DFT results

Calculations on MgP4Te (Pc) with r²SCAN yield a r2SCAN electronic dielectric constant of 8.59. Calculations on MgCd₃Te₈ (#148) (temperature: 300) with derived from AMSET without the carriers' screening of phonons (r²SCAN's bands fitted to HSE06's, with spin-orbit coupling), and from the phonons' Boltzmann equation (r²SCAN+rVV10) yield an n-type zT_max at 900 K with κ_lat extrapolated from 300 K of 1.76. With r²SCAN+rVV10, we obtain for CsCuHfTe3 (P21/m) an E_form of -0.9 eV atom⁻¹. With r²SCAN, we obtain for the (01-12) face of TmSiO (#166) an E_surf of 1.2 J/m2. Calculations on LiCuO₂ (#141) with Meep, on r²SCAN+U with the gap of HSE06 yield a wire-grid polarizer extinction ratio at 365 nm of 32.2 dB and a WGP transmittance at 365 nm of 66 %. Calculations on the (0 1 0) face of Ca₆La₆ScGa₆Al₆Hf₆SbO₄₈ (#1) with r²SCAN yield an E_surf of 1.3 J/m2. With r²SCAN, we obtain for NbSiB (#47) an E_form of -0.6 eV atom⁻¹. Calculations on MgInAl₂As₃Se (#25) with HSE06 yield a V/N of 25 Å^3/atom. With DD-r²SCANH with spin-orbit coupling, we obtain for GeS2 (I-42d) a computed VBM–CBM gap of 4.2 eV. As measured, GeS2 (phase not stated) has a band gap of 3.4 eV. Calculations on Pb₆S₅ (#12) with r²SCAN with spin-orbit coupling yield an E_inv (r2SCAN, negative for inverted bands) of -0.33 eV. With DD-r²SCANH, we obtain for AlC2P (P-4m2) a DD-r2SCANH minimum direct gap minus fundamental gap of 0.07 eV. With G0W0 from r²SCAN, we obtain for L12 Cu₃Al a G0W0 quasiparticle lifetime of electrons 2 eV above the Fermi level of 17.2 fs, a λ_IMFP of electrons at an energy of 2 eV (G0W0) of 15.1 nm, a λ_IMFP of electrons at an energy of 5 eV (G0W0) of 3.9 nm, a quasihole lifetime at 2 eV from one-shot GW of 22.4 fs and a G0W0 hole inelastic mean free path at 2 eV of 6.9 nm.